Simulation summary

Calculations on Pd8GaAs2 (Immm) with r²SCAN yield a mean Bader basin volume (Pd) of 15.9 Å³, a mean Bader basin volume (Ga) of 11.8 Å³ and a mean Bader basin volume (As) of 14.6 Å³. Calculations on YPdSi3 (I4mm) with r²SCAN yield a states at the Fermi level of 0.30 per eV per atom. With r²SCAN, we obtain for Lu2Zn17 (R-3m) a unscreened plasma energy of free electrons of 4.54 eV, a least unscreened plasma energy over polarisations of 4.46 eV, a lowest plasmon of 12.56 eV, a plasmonic quality −ε1/ε2 at 633 nm of 0.07, a sunlight absorbed by an opaque piece of 34 % and a daylight through a 10 nm film of 14 %. With r²SCAN, we obtain for ZnIn5Ga (C2/c) a volume of 24.0 Å³ per atom. With r²SCAN, we obtain for Ti5GaAs2 (I4/mcm) a nearest neighbours (Ga–Ga) of 2.54 Å, a nearest neighbours (Ti–Ti) of 2.54 Å and a nearest neighbours (Ti–As) of 2.59 Å. Calculations on Ba3Zn3Si2 (Cmcm) with r²SCAN yield a reflectance (450 nm) of 38 %, a reflectance (550 nm) of 43 %, a reflectance (633 nm) of 46 % and a reflectance (650 nm) of 47 %. Calculations on Ni3PtAl4 (R3) with r²SCAN yield a plasma frequency of 2.59 eV, a rms Fermi velocity of 3.71 ×10⁵ m/s, a resistivity times mean free path of 29.4 ×10⁻¹⁶ Ω m², a lowest plasma frequency of 2.56 eV, a highest plasma frequency of 2.64 eV and a resistivity times mean free path along best axis of 28.7 ×10⁻¹⁶ Ω m². With r²SCAN, we obtain for LaAg2Sn2 (C2/m) a reflectance (450 nm) of 53 %, a reflectance (550 nm) of 53 %, a reflectance (633 nm) of 55 % and a reflectance (650 nm) of 55 %. With r2SCAN+rVV10, we obtain for Y2AsTe (P63/mmc) a mean Bader charge (Y) of 1.72 e, a mean Bader charge (As) of -2.02 e and a mean Bader charge (Te) of -1.43 e. With r²SCAN, we obtain for orthorhombic MnSb2S4 a nearest neighbours (Sb–S) of 2.42 Å and a nearest neighbours (Mn–S) of 2.53 Å. Calculations on ordered Cs0.5Rb0.5CoCl4 (P-1) with r2SCAN+U+rVV10 yield a Neel temperature of 9.1 K, a mean field temperature of 16 K, a Curie Weiss temperature of -20 K, a magnon bandwidth of 2.8 meV, a fastest magnon speed of 2.0 km/s and a slowest magnon speed of 0.50 km/s. Calculations on LaMn3Cr4O12 (Im-3) with r2SCAN+U yield a Curie Weiss temperature of 93 K. Calculations on LaZnB5O10 (P21/c) with r²SCAN yield a quadrupole coupling size (Zn) of 18.4 MHz and a highest NQR line (Zn) of 5.43 MHz. Calculations on PdPt2P (Cmcm) with r²SCAN yield a resistivity times mean free path along worst axis of 20.0 ×10⁻¹⁶ Ω m². With r2SCAN+rVV10, we obtain for C9H11N3O2 (Cc) a bulk over shear modulus of 2.19, a longitudinal sound speed of 3.70 km/s, a transverse sound speed of 1.97 km/s, a mean sound speed of 2.20 km/s, a Debye temperature of 315 K and a minimum lattice thermal conductivity of 0.98 W/(m K). Calculations on Ba2CaAg2S4 (C2/m) with r2SCAN+rVV10 yield a hole mass (along b) of 0.35 m_e, a hole mass (at 16° from [101]) of 1.6 m_e and a hole mass (at 23° from [10−1]) of 4.0 m_e.